formula & symmetry & case & method & remark & result \\
\hline
Co at the W Σ3 (111) symmetric tilt GB with [1$\bar{1}$0] tilt axis (bcc) & - & substituting on the most open W site, one solute atom per 0.70 nm² & r2SCAN & this method missed its lab check & energy change on moving the solute from a substitutional site in bulk W to the segregation site 0.08 eV \\
monoclinic zirconia & P2$_1$/c & La substitutional on Zr (La$_\text{Zr}$), charge 0, spin 1/2, about C1 symmetry & DD-PBE0 on HSE06 geometries & a lower, rearranged state exists & N↑ − N↓ summed over all La atoms 0.02 electrons; N↑ − N↓ summed over all O atoms 1.01 electrons; N↑ − N↓ summed over all Zr atoms -0.03 electrons \\
cleavage of free SnCl$_2$(NH$_3$)⁺ into SnCl(NH$_3$) and Cl with the charge retained on the Cl fragment & - & - & ωB97M-V//ωB97X-D3(BJ) & not checked against measurements & ΔE of dissociation at 0 K 8.40 eV \\
neutral Ba atom interacting with a neutral Re atom in vacuum & - & lowest electronic state found, relative to the separate atoms & scalar-relativistic Hartree-Fock & not checked against measurements & interaction energy at a separation of 0.9 Å 523.9 eV; interaction energy at a separation of 1 Å 334.5 eV; interaction energy at a separation of 1.1 Å 215.8 eV \\